Calculated properties

Within Eliashberg theory (on r²SCAN's linear response, with PBEsol's spin-orbit correction), Pb3Lu in No. 221 (spin-orbit: if heavy) is found to have a ξ_clean (r²SCAN, incl. spin-orbit coupling correction, if any) of 56 nm, a relative width of the superconducting gap distribution on the Fermi surface in r2SCAN, with any spin-orbit coupling correction of 31 % and a λ⟨ω²⟩ (r2SCAN, with any SOC correction) of 51 meV².
Within Eliashberg theory (on r²SCAN's linear response, with PBEsol's spin-orbit correction), HfTe in No. 129 (spin-orbit: if heavy) is found to have a ξ_clean (r²SCAN, incl. spin-orbit coupling correction, if any) of 580 nm and a λ⟨ω²⟩ (r2SCAN, with any SOC correction) of 70 meV².
Re2WBaN6 in No. 38 (spin-orbit: if heavy) was studied in Eliashberg theory (on r²SCAN's linear response, with PBEsol's spin-orbit correction), where its ξ_clean (r²SCAN, incl. spin-orbit coupling correction, if any) equals 23 nm, its relative width of the superconducting gap distribution on the Fermi surface in r2SCAN, with any spin-orbit coupling correction equals 49 % and its λ⟨ω²⟩ (r2SCAN, with any SOC correction) equals 1335 meV².
GeAsTe3 in No. 160 (spin-orbit: if heavy) was studied in Eliashberg theory (on r²SCAN's linear response, with PBEsol's spin-orbit correction), where its ξ_clean (r²SCAN, incl. spin-orbit coupling correction, if any) equals 115 nm, its relative width of the superconducting gap distribution on the Fermi surface in r2SCAN, with any spin-orbit coupling correction equals 35 % and its λ⟨ω²⟩ (r2SCAN, with any SOC correction) equals 71 meV².
Within Eliashberg theory (on r²SCAN's linear response, with PBEsol's spin-orbit correction), HfZr2N3 in P-3m1 (spin-orbit: if heavy) is found to have a ξ_clean (r²SCAN, incl. spin-orbit coupling correction, if any) of 51 nm, a relative width of the superconducting gap distribution on the Fermi surface in r2SCAN, with any spin-orbit coupling correction of 44 % and a λ⟨ω²⟩ (r2SCAN, with any SOC correction) of 1199 meV².
GeSbTe3 in No. 160 (spin-orbit: if heavy) was studied in Eliashberg theory (on r²SCAN's linear response, with PBEsol's spin-orbit correction), where its ξ_clean (r²SCAN, incl. spin-orbit coupling correction, if any) equals 440 nm and its λ⟨ω²⟩ (r2SCAN, with any SOC correction) equals 53 meV².
Within Eliashberg theory (on r²SCAN's linear response, with PBEsol's spin-orbit correction), PtYSi3 in No. 107 (spin-orbit: if heavy) is found to have a ξ_clean (r²SCAN, incl. spin-orbit coupling correction, if any) of 95 nm, a relative width of the superconducting gap distribution on the Fermi surface in r2SCAN, with any spin-orbit coupling correction of 56 % and a λ⟨ω²⟩ (r2SCAN, with any SOC correction) of 374 meV².
Ta2H3 in No. 43 (spin-orbit: if heavy) was studied in Eliashberg theory (on r²SCAN's linear response, with PBEsol's spin-orbit correction), where its ξ_clean (r²SCAN, incl. spin-orbit coupling correction, if any) equals 34 nm, its relative width of the superconducting gap distribution on the Fermi surface in r2SCAN, with any spin-orbit coupling correction equals 50 % and its λ⟨ω²⟩ (r2SCAN, with any SOC correction) equals 2987 meV².